First-principles data

DFT (PBEsol) gives the (10-10) surface of CrNi5 (P-62m) (7.4 Å film) an E_surf of 2.8 J/m².